DFT results

| Crystal | Symmetry | System | Theory | Result | measured |
|---|---|---|---|---|---|
| monoclinic GaRb$_{3}$O$_{3}$ | #12 | point defect N$_{\mathrm{O}}$ | the study of a defect (r²SCAN, against HSE06's band edges) | defect formation energy E$_{f}$ (E$_{F}$ at midgap, most favorable chemical potentials) 2.00 eV | - |
| tetragonal AlCsPo$_{2}$ | #140 | - | r²SCAN+rVV10 | mean atomic volume 39 Å³/atom | - |
| CuKrI | P4/nmm | (001) surface, another cut | r²SCAN+D4 | surface formation energy 0.1 J/m² | - |
| AlN: AlN with 1 C, 1 Si and 2 H added, and 1 Al and 1 N removed, structure 1dfdd0 | - | - | DFT (r2SCAN) | energy relative to the initial configuration -1.03 eV | - |
| NaSi3BO8 | P-1 | - | DD-r²SCANH | difference between the lowest direct and fundamental band gaps (E$_{dir}$ − E$_{g}$) in DD-r2SCANH 0.12 eV | - |
| rhombohedral PbAsO$_{3}$Br | #148 | - | a calculation of effective masses (r²SCAN on HSE06+D3's structure, without spin-orbit coupling) | average hole effective mass 1.46 m₀; electron density-of-states effective mass 0.51 m₀; smallest principal value of the conduction-band effective mass tensor 0.44 m₀; m*$_{e}$ along the heaviest axis 0.73 m₀; splitting between the lowest and next conduction bands at the conduction band minimum 1.46 eV; DOS effective mass m$_{d}$* for holes 5.19 m₀ | - |
| hexagonal Nb$_{5}$Ti$_{5}$Ge$_{6}$ | #174 | - | DFT (r2SCAN) | ΔH$_{f}$ -0.6 eV/atom | - |
| orthorhombic Rh$_{3}$LaSi$_{2}$ | #74 | (101) face | DFT (r2SCAN) | surface formation energy 1.7 J/m² | - |
| K2HfO3 | Pnma | - | an optimally tuned hybrid with spin-orbit coupling | calculated VBM–CBM gap 6.5 eV | - |
| cubic Bi$_{2}$Pd$_{3}$S$_{2}$ | #199 | (110) face, alternate slab termination | DFT (r2SCAN) | surface formation energy 0.6 J/m² | - |
| trigonal Mn$_{2}$BiO$_{6}$ | #162 | neutral point defect V$_{\mathrm{O}}$, oxygen-rich environment | r²SCAN+U | E$_{f}$ 1.6 eV | - |
| tetragonal CoGdC | #131 | - | DFT (r2SCAN) | site magnetic moment (max.) 6.95 Bohr magnetons; magnetisation μ$_{0M}$ 0.00 T; magnitude of the spin polarization at the Fermi level 0.0 %; lowest energy among non-FM spin configurations, referenced to FM -45 meV per magnetic atom | - |
| orthorhombic Os$_{5}$Y$_{2}$B$_{4}$ | #69 | (010) face | RPBE | ΔE_N (RPBE) -2.10 eV | - |
| ZrO2: monoclinic ZrO2 with 2 N and 3 H added, in charge state +1, structure e28dae | - | - | PBEsol | energy relative to the initial configuration 0.23 eV | - |
| SiO$_{2}$ with the CAN topology at 285 K and 1.5 bar | - | - | PBE-D3(BJ) | E$_{rel}$ (referenced to the quartz form) 10.4 kJ/mol per T | - |
| orthorhombic Pt$_{2}$Sr$_{2}$H | #59 | (001) face | DFT (r2SCAN) | surface formation energy 0.5 J/m² | - |
| monoclinic CsAgN$_{2}$O$_{6}$ | #12 | - | DFT (r2SCAN) | mean atomic volume 16 Å³/atom | - |
| hexagonal TiZnO$_{3}$ | - | - | DFT (r2SCAN) | ΔH$_{f}$ -2.7 eV/atom | formation enthalpy -309.1 kcal/mol (298 K) |
| tetragonal Th$_{2}$CN | #141 | - | DFT (PBE) | ΔH$_{f}$ -0.9 eV/atom | - |
| half-Heusler BiNiY | - | - | DFT (r2SCAN) | density 8.83 g/cm3; decomposition energy ΔE$_{d}$ (compound minus competing phases) -3 meV/atom; energy of cohesion 4.44 eV/atom | - |
| SiC: 4H-SiC with 1 C, 1 N and 1 O added, and 2 Si removed, structure 06467b | - | - | PBEsol | energy relative to the initial configuration -0.56 eV | - |
| orthorhombic ZnPdP | #62 | - | DFT (r2SCAN) | mean atomic volume 15 Å³/atom | - |
| Zr2Bi | I4/mmm | - | r²SCAN+rVV10 | magnetic moment per atom 0.0 μ_B/atom | - |
| LaHoAl4 | P6/mmm | - | DFT (r2SCAN) | mean atomic volume 22 Å³/atom | - |